Simulation summary

Q: What does PBEsol give for AlIn2ScN4 (R-3m, no. 166)?
A: The cell volume per atom is 11.1 Å^3/atom.

Q: What does LDA give for Cd2SnSiBi4 (I-42m, no. 121)?
A: The cell volume per atom is 34.1 Å^3/atom.

Task: estimate the SG4 result for AgLa2Sr (P4mm, no. 99).
Answer: cell volume per atom 33.1 Å^3/atom

Q: What does SevenNet-0 (machine-learned potential) give for Fe2NiTe3 (R-3c)?
A: The cell volume per atom is 18.2 Å^3/atom.